First-principles data

formula  symmetry  system  theory  remark  isotropic hyperfine constant a(²⁹Si) [MHz]  A_dip(²⁹Si) (A∥ = A_iso + 2A_dip) [MHz]
diamond cubic Si  Fd-3m  B on Si's site next to Ga on Si's site, charge -1, spin 1/2, about C3v symmetry, nucleus: Si with 4 Si at 2.36 to 2.37 Å, 6.08 Å from the atom with the most spin, mean of 3 alike  r2SCAN on HSE06 geometries  probably depends on the cell's size; the isotropic part lacks core polarization  -7.06  -3.16